Simulation summary

formula	space group	functional	total magnetic moment per atom [Bohr magnetons per atom]
lanthanum magnesium nickel oxide La2MgNiO6	R-3, no. 148	r²SCAN+U	0.0
potassium vanadium fluoride KVF3	P63/mmc, no. 194	r2SCAN meta-GGA	0.6
francium lead iodide FrPbI3	Cmcm, no. 63	r²SCAN+rVV10	0.0
Tl3AsS4	I-43m, no. 217	r²SCAN+rVV10	0.0
LiInP2Se6	P-31c, no. 163	HSEsol	0.0
sodium manganese sulfide Na2Mn3S4	Ibam, no. 72	r²SCAN+rVV10	0.0
nickel manganese oxide Ni4MnO5	P63/mmc, no. 194	r²SCAN+U	0.0
Ca2ReTcO6	R-3	r2SCAN meta-GGA	0.0
K2NbI4F2	I4/mmm	r2SCAN meta-GGA	0.0
Hf2VMo3	R-3m	DFT (PBE)	0.0
intermetallic LiFeSn	P4/nmm, no. 129	DFT (PBEsol)	0.0
intermetallic ZrRhPb	F-43m, no. 216	r2SCAN meta-GGA	0.0
lanthanum manganese aluminum boride LaMn2Al2B	P4/mmm, no. 123	DFT (PBE)	0.0
lanthanum rhodium telluride LaRhTe	P213, no. 198	r2SCAN meta-GGA	0.0
SrCd(CO3)2	R-3, no. 148	r2SCAN meta-GGA	0.0
La2Pt2SiAs	P-3m1, no. 164	r2SCAN meta-GGA	0.0
Zn2Ru5Se10S2	Pca21	r2SCAN meta-GGA	0.0
S2I6O7Cl4	P1	r²SCAN+D4	0.0
magnesium aluminum selenide Mg2Al2Se5	P21, no. 4	r²SCAN+rVV10	0.0
CsSiBr3	Pmn21	r²SCAN+rVV10	0.0
TaCo2PH	Cmcm	r2SCAN meta-GGA	0.0
Mg2CoWO6	R3	r²SCAN+U	0.0
YInO2	P63/mmc	DFT (PBE)	0.0
LiMnO(AsO4)	P-1, no. 2	r²SCAN+U+rVV10	0.0